With rev-vdW-DF2, we obtain for the reaction SiBrCH₃* → SiCH₃* + Br* on Si-terminated ZrSi₂(021) (axes c < a < b) a stretched Si-Br bond length in the TS geometry (bond breaking) of 2.77 Å, a modulus of the imaginary harmonic frequency of the transition structure on a rigid slab of 78 cm^-1, a net Bader charge of the adsorbate at the transition state of -0.47 e and a ΔE_ZPE‡ for the forward reaction of -0.01 eV.